{"compound": "PdNi", "space_group": "C2/m", "system": "(001) surface plane, 17.3 Å film", "method": "WC", "average DOS within approximately ±0.2 eV of the Fermi level [states/eV per atom]": 1.519, "spin polarisation near the Fermi level [%]": -79.06, "maximum spin magnetic moment on a single atom [Bohr magnetons]": 0.840}
{"compound": "Ga5N2As3", "space_group": "C2", "method": "WC", "theoretical largest energy gap near the Fermi level [eV]": 0.236, "theoretical energy gap between occupied and unoccupied states [eV]": 0.236}
{"compound": "SrAl12", "space_group": "C2/m", "system": "Ga_Al (site 3 of 3), 1 in 24", "method": "BEEF-vdW", "remark": "doubtful: it includes the strain energy of another functional's geometry", "substitutional energy [eV]": -0.01}
{"compound": "KLaFe2O6", "space_group": "P4/mmm", "system": "neutral La vacancy, 40-atom cell", "method": "PBEsol+DMFT", "max. long-lived d moment (PM state) [Bohr magnetons]": 3.450, "largest instantaneous d-shell magnetic moment [Bohr magnetons]": 3.656}
{"compound": "NdAl2Ge2", "space_group": "P-3m1", "system": "(11-20) surface plane, 6.3 Å film", "method": "GGA-PBEsol", "average DOS within approximately ±0.2 eV of the Fermi level [states/eV per atom]": 1.084, "spin polarisation near the Fermi level [%]": 72.33, "maximum spin magnetic moment on a single atom [Bohr magnetons]": 3.378}
{"compound": "Ti2VMoC4", "space_group": "R3m", "system": "Mn_V, 1 in 4", "method": "r²SCAN", "remark": "doubtful", "total spin moment per cell [Bohr magnetons]": 3.297}
{"compound": "MgLa2Sn9", "space_group": "P4/mmm", "system": "Va_Sn⁰ (site 1 of 4), 24-atom cell, from the pure elements", "method": "BEEF-vdW", "remark": "doubtful: it includes the strain energy of another functional's geometry", "formation enthalpy [eV]": 0.21}
{"compound": "SnTiO3", "space_group": "P-1", "system": "Ga_Ti, 1 in 6", "method": "r2SCAN+rVV10", "cell parameter a [Å]": 5.044, "lattice parameter b [Å]": 5.046, "unit cell dimension c [Å]": 7.253, "average distance from the dopant site to its 6 nearest neighbors [Å]": 1.969, "volumetric strain based on volume per atom [%]": -3.432}